{"formula": "rhombohedral MgNiO2", "sg": "R-3m", "xc": "GGA-PBE", "computed E_gap [eV]": 1.19}
{"formula": "cubic In4PN3", "sg": "P-43m", "xc": "GGA-PBE", "computed E_gap [eV]": 0.00}
{"formula": "orthorhombic Sn2GeSiO8", "sg": "Pmmm", "case": "+1.6% [100] uniaxial strain, lateral dimensions fixed", "xc": "HSE06@PBE", "computed E_gap [eV]": 2.46}
{"formula": "monoclinic ordered Zr0.25Ti0.75O2", "sg": "C2/m", "xc": "optB86b-vdW", "computed E_gap [eV]": 1.98}
{"formula": "trigonal ScGe2SbTe5", "sg": "P3m1", "case": "under uniaxial strain of -1% in the [1-100] direction", "xc": "GLLB-SC", "computed E_gap [eV]": 0.68}
{"formula": "cubic CaCu3Sn4O12", "sg": "Im-3", "xc": "GGA-PBE", "computed E_gap [eV]": 0.68}
{"formula": "rhombohedral ordered AlP0.5As0.5", "sg": "R3m", "case": "under uniaxial strain of +0.5% in the [0001] direction", "xc": "GW (G0W0 from PBE)", "computed E_gap [eV]": 2.03}
{"formula": "SnSTe", "sg": "P3m1", "case": "at 2 GPa", "xc": "vdW-DF-cx", "computed E_gap [eV]": 0.00}
{"formula": "tetragonal Li2ClF", "sg": "P4/mmm", "case": "under uniaxial strain of +3% in the [100] direction", "xc": "GW (G0W0 from PBE)", "computed E_gap [eV]": 9.62}
{"formula": "Cs2PbF6", "sg": "Fm-3m", "case": "at 0.5 GPa", "xc": "HSE06@PBE", "computed E_gap [eV]": 5.78}
{"formula": "hexagonal Cs2Cd3P2Se", "sg": "P6/mmm", "xc": "r²SCAN", "computed E_gap [eV]": 0.00}
{"formula": "trigonal GeSi5", "sg": "P3m1", "case": "(0001) in-plane biaxial strain of +2.25%", "xc": "GFN1-xTB (tight binding)", "computed E_gap [eV]": 0.38}
{"formula": "rhombohedral perovskite LaAlO3", "case": "(11-20) in-plane biaxial strain of +3%", "xc": "LDA", "computed E_gap [eV]": 3.27, "lab value": "unstrained LaAlO3 (perovskite, R-3c): band gap = 5.6 eV"}
{"formula": "trigonal In2GaAl3P6", "sg": "P3m1", "xc": "PBEsol0", "computed E_gap [eV]": 2.58}
{"formula": "orthorhombic SnPbSTe", "sg": "Pmn21", "xc": "HSE06@PBE", "computed E_gap [eV]": 0.65}
{"formula": "tetragonal BaCaZr2O6", "sg": "P4/mmm", "xc": "HSE06+D3(BJ)", "computed E_gap [eV]": 4.74}